Computed values

HSE06 run on CaSr7Sb2As2 (space group C2), middle pair (remark: doubtful: it includes the strain energy of another functional's geometry) finished: E_int of the pair (< 0 for attraction) = -0.010 eV
PBEsol run on In5ZnAs5Sb (space group Fmm2), far pair (remark: doubtful: the reference from which the result counts may be unsound) finished: E_int of the pair (< 0 for attraction) = -0.085 eV
OFR2 run on In7PbO12 (space group P-1), far pair (remark: doubtful: it includes the strain energy of another functional's geometry) finished: E_int of the pair (< 0 for attraction) = -0.169 eV
rVV10 run on Zr3PTe14 (space group Cm), middle pair (remark: doubtful: the cells may differ in a second way, such as a distortion that only some of them made, so their differences needn't come from the stated change) finished: E_int of the pair (< 0 for attraction) = -0.078 eV
PBEsol run on Sn2Hg2Ag4S5ClSe2 (space group Cm), far pair (remark: doubtful) finished: E_int of the pair (< 0 for attraction) = -0.475 eV
MACE-MPA-0+D3(BJ) (machine-learned potential) run on In3Si3PTe8 (space group P1), middle pair finished: E_int of the pair (< 0 for attraction) = 0.053 eV
r2SCAN run on Fe2Zn25Se27 (space group Imm2), close pair (remark: doubtful: the cells may differ in a second way, such as a distortion that only some of them made, so their differences needn't come from the stated change) finished: E_int of the pair (< 0 for attraction) = -0.334 eV
HSE06 run on Ag8InTe6 (space group P1), middle pair (remark: doubtful: it includes the strain energy of another functional's geometry) finished: E_int of the pair (< 0 for attraction) = -0.862 eV
WC run on TaSr7O8 (space group I4/mmm), far pair (remark: doubtful: it includes the strain energy of another functional's geometry) finished: E_int of the pair (< 0 for attraction) = -0.978 eV
mBEEF run on Ni16Cu2Al27 (space group C2/m), close pair (remark: doubtful: it includes the strain energy of another functional's geometry) finished: E_int of the pair (< 0 for attraction) = 0.011 eV
MACE-MPA-0 (machine-learned potential) run on Ta4Ca4SO13 (space group Pmm2), middle pair finished: E_int of the pair (< 0 for attraction) = -1.952 eV
PBEsol run on Rh6Sn6SbS5 (space group P1), far pair (remark: doubtful) finished: E_int of the pair (< 0 for attraction) = -0.144 eV
PET-OMat-S (machine-learned potential) run on Ti11SbAl4C8 (space group Aem2), far pair finished: E_int of the pair (< 0 for attraction) = 0.217 eV
rMS-RPBEl run on Ti4Ag2Al9Fe (space group Cmmm), middle pair (remark: doubtful: it includes the strain energy of another functional's geometry) finished: E_int of the pair (< 0 for attraction) = 0.136 eV
PBEsol run on Pt8GaCu7 (space group P2/m), far pair (remark: doubtful: the cell, or its vacuum, may be too small for this result) finished: E_int of the pair (< 0 for attraction) = 0.084 eV
PET-OMat-S (machine-learned potential) run on Ge14Sb2Se19 (space group P1), close pair (remark: doubtful: it includes the strain energy of another functional's geometry) finished: E_int of the pair (< 0 for attraction) = -0.529 eV